r2SCAN with semicore states run on a-In–Ga–Zn–O with cation ratio In:Ga:Zn = 1:3:6, O atom (bonded to 2 Ga and 2 Zn at 1.89 to 2.24 Å), melt-quench model no. 1, without defects (remark: such values missed their lab check; a learned potential made the glass) finished: ¹⁷O quadrupole coupling constant (C_Q) = -2.06 MHz